DFT results

Crystal  Case  Theory  Remark  Vertical ionisation energy (VIE) [eV]  Adiabatic ionisation energy [eV]  EA_adiab [eV]  Vertical detachment energy of the anion [eV]
gaseous AlMe3(NCMe)  name: (acetonitrile)trimethylaluminium  ωB97M-V//ωB97X-D3(BJ)  not checked against measurements  8.65  7.66  0.44  1.95